Calculated properties

1. amorphous SiO2 slab bearing 4.1 OH per square nanometer of surface, band of the bend of OH bonded to Si (mixed with the antisymmetric Si-O stretch of OH bonded to Si; motion of the slab's own bonds; the 2nd highest in wavenumber of 4 such; one mode per cell) at the reacting site before the step O-H* + HfCl4 → O-HfCl3* + HCl, 1.5 nm² surface cell: rev-vdW-DF2 (remark: such values missed their lab check in r2SCAN+rVV10; one small patch, and a learned potential made the glass) harmonic normal-mode frequency 1019 cm⁻¹
2. diamond cubic Si (Fd-3m, cubic), selenium-nitrogen pair (Se_Si–N_Si), charge 0, C3v symmetry, local vibrational mode: the only one, 2-fold degenerate: r²SCAN (remark: a nearby empty level may soften the modes too much) mode frequency (harmonic) 672 cm⁻¹, harmonic wavenumber for a supercell of 64 lattice sites with single-k-point sampling 653 cm⁻¹, harmonic vibrational frequency with the defect's ¹⁴N replaced by ¹⁵N 654 cm⁻¹